nickel monosilicide in Pnma, No. 62, neutral Ni vacancy
functional: RPBE on r2SCAN geometries
remark: not checked against measurements
E_f (bulk Ni reference): 1.89 eV

Me-amd adlayer on Co(0001), 1.33 nm² cell, Me-amd: N,N'-dimethylacetamidinate
functional: rev-vdW-DF2
remark: not checked against measurements; a forced packing, past saturation
adlayer energy of formation normalized per adsorbate, 4.5 adsorbates per nm², reference gases CH₄, NH₃ and H₂: 4.18 eV

aqueous half-reaction [RuO4]⁻ + H2O + H⁺ + e⁻ ⇌ [RuO3(OH)(H2O)]⁻
functional: ωB97M-V/C-PCM//B3LYP-D4 with no outer waters
remark: the same calculation in ωB97M-V/SMD missed its lab check
standard reduction potential vs. SHE: 1.14 V

(01-12) surface of α-AlF₃ at its pentacoordinate site, reaction Al(hfac)2* + F* + Hhfac(g) → Al(hfac)3* + HF(g) at a top Al atom (originally bonded to 5 F), 1.92 nm² slab cell
functional: HSE06-D3(BJ)//r2SCAN+rVV10
remark: not checked against measurements; a state may be metastable
energy change on ligand uptake: 1.04 eV

Si(100)-(2×1):F with one F per dimer atom, etch step (*O)2(*SiF)SiF + HF(g) → (*O)2SiF2 + *SiHF (HF breaking the Si-Si dimer bond; O inserted in two of its back bonds), A_cell = 1.18 nm²
functional: r2SCAN+rVV10
remark: this method missed its lab check on barriers
Ea (from the adsorbed state): 1.59 eV
energy of the transition state with respect to the infinitely separated reactants: 1.24 eV
reverse barrier: 3.34 eV
largest energy rise from any state to a later one on the reaction profile (overall barrier): 1.59 eV

clean Co(0001) vs. amorphous HfO₂ with 6.7 OH/nm², initial uptake of MoO2Cl2 after the inhibitor 3-hexyne (100 Pa; a layer with a one-molecule gap in each cell wherever it stays), under 10 Pa of precursor
functional: transition-state theory on r2SCAN+rVV10 (no better than guessing on published processes)
remark: this method missed its lab check on sticking probabilities; first steps on ideal surfaces, not a film's selectivity; one patch of a glass that a learned potential made; the limits are for a further step that takes 1 s or no time; this approach missed its lab check on selectivity; uptake on Co(0001) may be too high
lower bound on log10 of the ratio of uptake rates, Co(0001) to HfO₂, at 550 °C: -1.0
maximum log10 ratio of uptake rates, Co(0001) over HfO₂, at 550 °C (upper bound): 0.0

perovskite SrTiO3 with 3 Ba for Sr in 4 formula units, lowest arrangement found, (001) film clamped to the lattice of SrRuO3, space group P4mm, pseudocubic axes a ≤ b
functional: PBEsol
remark: not checked against measurements; for one orientation of the dopants
cell parameter a: 3.900 Å
lattice parameter b: 3.900 Å
lattice constant c: 4.061 Å
unit-cell volume per formula unit (V/Z): 61.76 Å³
mean bridging-anion bond angle between neighbouring octahedra: 173.8 deg

gas-phase reactant complex for MoO₂Br₂ + SiF(OH)(OSiH₃)₂ → MoO(OSiF(OSiH₃)₂)(OH)Br₂, singlet; second reactant: a molecular model of a silanol beside a fluoride; surface modeled: silica
functional: ωB97M-V//ωB97X-D3(BJ)
remark: not checked against measurements
enthalpy relative to the separated reactants at 298 K: -37.9 kJ mol⁻¹

gas-phase reaction SiH3Br → SiH3 + Br
functional: r2SCAN-D4//PBE0-D3(BJ)
bond dissociation energy at 298 K (as an enthalpy): 373.8 kJ mol⁻¹

a-SiO₂ slab with a surface OH concentration of 4.1 per nm², reaction O-H* + SiH2(NEt2)2 → O-SiH(NEt2)2* + H2 (first ligand exchange), A_cell = 1.45 nm²
functional: r2SCAN+rVV10
remark: this method missed its lab check on barriers; one patch of a glass that a learned potential made
activation energy Ea measured from the adsorbed state: 1.41 eV
barrier height measured from the separated reactants: 0.19 eV
ΔE‡_rev (adsorbed products → TS): 2.25 eV
overall activation energy (maximum energy increase from any state to any later state, including desorption): 1.41 eV

an isolated pair of neutral Y and Ru atoms, lowest electronic state found, spin-unrestricted
functional: scalar-relativistic r2SCAN
remark: spin-contaminated, so the true ground state's may differ
net number of unpaired spins at a separation of 0.4 Å: 1

GaN (0001) face covered with adsorbed hydrogen, reaction SiH4(g) + H* → SiH3* + H2(g) (exchange with a surface group; the molecule's Si atom gives one of its own H atoms to the leaving group, and takes the surface's) at a surface Ga atom, 0.75 ML H coverage, 1.05 nm² surface cell
functional: r2SCAN+rVV10
remark: not checked against measurements
precursor-state adsorption energy before reaction (negative = bound): -0.62 eV
reaction energy after desorption of the gaseous product, relative to the separated reactants: -0.16 eV
ΔE_rxn from the separated reactants to the adsorbed products, prior to desorption: -0.40 eV
desorption energy of the gaseous product: 0.24 eV